Formula & Case & Method & Δz of MoCl at 176.04 fs [Å] & Δz of MoCl at 229.62 fs [Å] \\
\hline
initially clean Mo(100) with 5.1 Cl atoms added per nm² & recoil ejection of MoCl from the surface, outward-normal kick to the whole MoCl group incl. shared ligands, 9 Mo-Mo and 1 Cl-Mo bonds to the surface, Mo 2.12 Å below the highest atom, 0.79 nm² cell, 0 K, single trajectory at 8.187 eV recoil & r2SCAN molecular dynamics & 3.51 & 4.02 \\